Computed values

trigonal ZrAl4C4 in #164; the study of doping limits (r2SCAN, against HSE06's band edges); p-type Fermi-level pinning energy above the valence-band maximum 0.18 eV; n-type dopability limit below the conduction-band minimum (CBM) -1.47 eV
hexagonal BaSnO3 in #194; the study of doping limits (r2SCAN, against HSE06's band edges); p-type Fermi-level pinning energy above the valence-band maximum 1.12 eV; n-type dopability limit below the conduction-band minimum (CBM) -0.39 eV
tetragonal BaMgSbF in #129; the study of doping limits (r2SCAN+rVV10, against HSE06's band edges); p-type Fermi-level pinning energy above the valence-band maximum 0.02 eV; n-type dopability limit below the conduction-band minimum (CBM) -0.23 eV
Rb2PtGeTe4 in I4/mcm; the study of doping limits (r2SCAN, against HSE06's band edges); p-type Fermi-level pinning energy above the valence-band maximum -0.35 eV; n-type dopability limit below the conduction-band minimum (CBM) 0.65 eV
rhombohedral KScTe2 in #166; the study of doping limits (r2SCAN, against HSE06's band edges); p-type Fermi-level pinning energy above the valence-band maximum -0.65 eV; n-type dopability limit below the conduction-band minimum (CBM) -0.65 eV
monoclinic Li4CdGe2Te3Se4 in #5; the study of doping limits (r2SCAN+rVV10, against HSE06's band edges); p-type Fermi-level pinning energy above the valence-band maximum 0.89 eV; n-type dopability limit below the conduction-band minimum (CBM) 0.89 eV; lower of the n-type and p-type doping limits 0.89 eV
tetragonal SiSe2 in #122; the study of doping limits (r2SCAN+rVV10, against HSE06's band edges); p-type Fermi-level pinning energy above the valence-band maximum -0.48 eV; n-type dopability limit below the conduction-band minimum (CBM) 0.14 eV; larger of the doping-limit offsets E_C − E_lim(n) and E_lim(p) − E_V 0.14 eV
2H-WTe2; the study of doping limits (r2SCAN+rVV10, against HSE06's band edges); p-type Fermi-level pinning energy above the valence-band maximum -1.21 eV; n-type dopability limit below the conduction-band minimum (CBM) -0.69 eV